Calculated properties

FeCoAl in I4mm | BEEF-vdW | ΔE$_f$ -0.29 eV per atom
Mg$_4$PtPd$_2$Ag in R$\bar{3}$m | vdW-DF3-opt2 | ΔE$_f$ -0.64 eV per atom